Simulation summary

We ran r²SCAN ΔSCF on a Zn atom (neighbours O at 1.92, 1.95, 2.07 and 2.13 Å; nearest metal Zn at 2.71 Å) in a-InGaZnO₄ (cooling rate 270 K/ps) (pristine structure from quench run 3) (remark: not checked against measurements; a learned potential made the glass) and found that its Zn 2p core-level binding energy shift relative to the Zn average in the defect-free film is 0.25 eV. When a surface Si atom (bonded to 4 O, and to C of the adsorbate; 3.3 Å below the adsorbate-free surface's top heavy atom) beside intact adsorbed 1,3-dimethylimidazol-2-ylidene on amorphous SiO₂ with 4.1 Si-CH₃ groups/nm² (at a coverage of 0.69/nm²) is calculated with r²SCAN ΔSCF on r²SCAN+rVV10 geometries (remark: its lab check passed, but had no case like this; one small patch, and a learned potential made the glass), the Si 2p3/2 BE (vs. E_vac of the adsorbate-free surface, one-point calibration to experiment) is 107.69 eV, the ΔEB(Si 2p3/2) relative to the substrate line is -0.40 eV, the initial-state part of BE(Si 2p3/2) − BE(substrate Si 2p3/2) is -0.04 eV and the final-state contribution to the Si 2p3/2 core-level shift relative to the substrate peak is -0.36 eV. We ran r²SCAN+rVV10 on the band of the Ge-H stretch of GeH bonded to three Ge (mixed with the Si-H stretch of SiH bonded to Ge; one mode per cell) at the reacting site after the step SiH3* → SiH* + H2(g) (at two bonded surface atoms (Ge-SiH3 and Ge-H)) on otherwise H-covered Ge(110) (1.4 nm² cell) (remark: the product may have lower forms) and found that its mean bond length ⟨r⟩ of the stretching bonds is 1.537 Å, its longitudinal interatomic force constant (Cartesian IFC) of the bond is 15.2 eV/Å² and its relative contribution of the named vibration to the band is 74 %. We ran DD-r²SCAN on the N-H pair (Nᵢ–Hᵢ) in 4H-carborundum (P6₃mc) (N↑ − N↓ equivalent to 1 μB at q = +1 and 0 μB at q = 0) (remark: such values missed their lab check) and found that its vertical luminescence energy for conduction-band electron capture, initial defect charge +1 is 2.23 eV, its vertical optical transition energy for electron ionization at q = 0 is 3.23 eV, its vertical luminescence energy for valence-band hole capture, initial defect charge 0 is 0.27 eV and its vertical hole photoionization energy of the defect in charge state +1 is 1.28 eV.